We ran r²SCAN+SOC on hole transport in silver hexafluorogermanate [P21/c] (remark: The holes are so heavy that they may hop rather than move in bands, which the calculation assumes) and found that its S at carrier concentration 1e+18 cm⁻³ and T = 600 K is 895 μV/K, its S at carrier concentration 1e+19 cm⁻³ and T = 600 K is 696 μV/K, its S at carrier concentration 1e+20 cm⁻³ and T = 600 K is 498 μV/K and its S at carrier concentration 1e+21 cm⁻³ and T = 600 K is 300 μV/K. When hole transport in CaZnAsF [P4/nmm] is calculated with r²SCAN+SOC, the S at carrier concentration 1e+18 cm⁻³ and T = 600 K is 689 μV/K, the S at carrier concentration 1e+19 cm⁻³ and T = 600 K is 492 μV/K, the S at carrier concentration 1e+20 cm⁻³ and T = 600 K is 297 μV/K and the S at carrier concentration 1e+21 cm⁻³ and T = 600 K is 112 μV/K. When hole transport in anticotunnite magnesium silicide is calculated with r²SCAN+SOC (remark: The undoped crystal's own electrons and holes change the coefficient by 10 μV/K or more up to 10²¹ per cm³ at 300 K, up to 10²¹ at 600 K and up to 10²¹ at 900 K, and the second set's often at heavier doping and lower temperature too. Those values hang on the overlap, and on giving electrons and holes the same relaxation time. r2SCAN can close a real gap), the S at carrier concentration 1e+18 cm⁻³ and T = 600 K is 10 μV/K, the S at carrier concentration 1e+19 cm⁻³ and T = 600 K is 10 μV/K, the S at carrier concentration 1e+20 cm⁻³ and T = 600 K is 13 μV/K and the S at carrier concentration 1e+21 cm⁻³ and T = 600 K is 28 μV/K. When hole transport in CuAuSe4 [P21/m] is calculated with HSE06+SOC, the S at carrier concentration 1e+18 cm⁻³ and T = 600 K is 449 μV/K, the S at carrier concentration 1e+19 cm⁻³ and T = 600 K is 346 μV/K, the S at carrier concentration 1e+20 cm⁻³ and T = 600 K is 166 μV/K and the S at carrier concentration 1e+21 cm⁻³ and T = 600 K is 68 μV/K. When hole transport in CaBi2F12 [P-1] is calculated with r²SCAN+SOC (remark: The holes are so heavy that they may hop rather than move in bands, which the calculation assumes), the S at carrier concentration 1e+18 cm⁻³ and T = 600 K is 922 μV/K, the S at carrier concentration 1e+19 cm⁻³ and T = 600 K is 724 μV/K, the S at carrier concentration 1e+20 cm⁻³ and T = 600 K is 525 μV/K and the S at carrier concentration 1e+21 cm⁻³ and T = 600 K is 326 μV/K. We ran r²SCAN+SOC on holes in Ca5(AsO4)3F [P-1] (remark: The holes are so heavy that they may hop rather than move in bands, which the calculation assumes) and found that its S at carrier concentration 1e+18 cm⁻³ and T = 600 K is 841 μV/K, its S at carrier concentration 1e+19 cm⁻³ and T = 600 K is 642 μV/K, its S at carrier concentration 1e+20 cm⁻³ and T = 600 K is 444 μV/K and its S at carrier concentration 1e+21 cm⁻³ and T = 600 K is 248 μV/K. We ran r²SCAN+SOC on hole transport in titanium orthosilicate [F-43m] and found that its S at carrier concentration 1e+18 cm⁻³ and T = 600 K is 818 μV/K, its S at carrier concentration 1e+19 cm⁻³ and T = 600 K is 619 μV/K, its S at carrier concentration 1e+20 cm⁻³ and T = 600 K is 421 μV/K and its S at carrier concentration 1e+21 cm⁻³ and T = 600 K is 222 μV/K. We ran HSE06+SOC on holes in RbPaF6 [Cmme] (remark: The holes are so heavy that they may hop rather than move in bands, which the calculation assumes) and found that its S at carrier concentration 1e+18 cm⁻³ and T = 600 K is 818 μV/K, its S at carrier concentration 1e+19 cm⁻³ and T = 600 K is 620 μV/K, its S at carrier concentration 1e+20 cm⁻³ and T = 600 K is 421 μV/K and its S at carrier concentration 1e+21 cm⁻³ and T = 600 K is 221 μV/K.